Cd₂Pt (Cmcm)
functional: LDA
average DOS within approximately ±0.2 eV of the Fermi level: 0.343 states/eV per atom

Cu₂FePd (P4mm)
functional: PBEsol
average DOS within approximately ±0.2 eV of the Fermi level: 0.598 states/eV per atom
mean carrier speed at the Fermi energy: 4.450 10⁵ m/s
spin polarization around the Fermi energy: -43.24 %
G_Hill: 67.96 GPa
Hill-averaged Young's modulus: 180.8 GPa
elastic stiffness constant C11: 280.1 GPa

Al₂Co₃Ge₂ (Immm), +1% biaxial strain in the (100) plane
functional: LAK
average DOS within approximately ±0.2 eV of the Fermi level: 0.391 states/eV per atom

Mo₂NiRu (P4/mmm)
functional: r2SCAN
average DOS within approximately ±0.2 eV of the Fermi level: 0.609 states/eV per atom
mean carrier speed at the Fermi energy: 5.215 10⁵ m/s
G_Hill: 124.8 GPa
Hill-averaged Young's modulus: 325.8 GPa
elastic stiffness constant C11: 367.7 GPa
elastic stiffness constant C12: 261.0 GPa

D022 Al₃Ta, -1% biaxial strain in the (100) plane
functional: r2SCAN
average DOS within approximately ±0.2 eV of the Fermi level: 0.146 states/eV per atom
strain energy: 2.968 meV per atom
average in-plane stress (σxx + σyy)/2 (tensile > 0): -3.118 GPa

In2Au4SbBi (Fmmm)
functional: PBEsol
remark: doubtful
average DOS within approximately ±0.2 eV of the Fermi level: 0.461 states/eV per atom

GaSb₃Zr₂ (P4̄m2), +2.4% shear strain between [100] and [001]
functional: r2SCAN
average DOS within approximately ±0.2 eV of the Fermi level: 0.339 states/eV per atom
strain energy: 2.264 meV per atom
tangential stress: 1.342 GPa

NiRhRuTa (Pmmm)
functional: HISS
average DOS within approximately ±0.2 eV of the Fermi level: 0.331 states/eV per atom
mean carrier speed at the Fermi energy: 6.048 10⁵ m/s

TiCr2SiC4 (P3m1)
functional: LDA
average DOS within approximately ±0.2 eV of the Fermi level: 0.382 states/eV per atom

F₂Fe₂OPb₂S₂ (I4/mmm)
functional: PBEsol
average DOS within approximately ±0.2 eV of the Fermi level: 0.477 states/eV per atom
spin polarization around the Fermi energy: -34.70 %
G_Hill: 36.20 GPa
Hill-averaged Young's modulus: 93.92 GPa
elastic stiffness constant C11: 145.9 GPa
elastic stiffness constant C12: 62.52 GPa

CoPdSc₂ (P4/mmm)
functional: HISS
average DOS within approximately ±0.2 eV of the Fermi level: 0.342 states/eV per atom
spin polarization around the Fermi energy: 31.59 %
highest spin moment of any atom: 1.689 μ_B

Nd2Ni2GeSi (P-6m2)
functional: HSE06
average DOS within approximately ±0.2 eV of the Fermi level: 0.579 states/eV per atom
spin polarization around the Fermi energy: -36.21 %
highest spin moment of any atom: 3.041 μ_B

MoPtRhW (Pmmm)
functional: LDA
average DOS within approximately ±0.2 eV of the Fermi level: 0.680 states/eV per atom
mean carrier speed at the Fermi energy: 4.518 10⁵ m/s

D019 InNi₃, -2.4% uniaxial strain along [1-100], other dimensions held
functional: r2SCAN+rVV10
average DOS within approximately ±0.2 eV of the Fermi level: 0.841 states/eV per atom
spin polarization around the Fermi energy: -62.67 %
highest spin moment of any atom: 0.335 μ_B
strain energy: 6.249 meV per atom
uniaxial stress σ (positive in tension): -6.902 GPa

AlIn₄NSb₄ (R3m)
functional: PBEsol
average DOS within approximately ±0.2 eV of the Fermi level: 0.198 states/eV per atom

PtSbTe (Pmn2₁)
functional: vdW-DF-cx
average DOS within approximately ±0.2 eV of the Fermi level: 0.514 states/eV per atom